First-principles data

Within PBEsol ΔSCF on r²SCAN+rVV10 geometries, a surface W atom (bonded to 10 W, and to Si and Cl of the adsorbate; 0.1 Å above the adsorbate-free surface's top heavy atom; one of 2 alike) beside reacted SiH2Cl2 (split into SiH2 (on W) and 2 × Cl (on W)) on bare W(110) slab (coverage 0.88 × 10¹⁴ cm⁻²) (remark: its lab check passed, but had no case like this; other products may be lower) is found to have an EB(W 4f7/2) (EF = 0, calibrated to one experimental line) of 31.30 eV and a binding energy offset of the tungsten 4f7/2 photoemission peak from the substrate's own peak of -0.09 eV.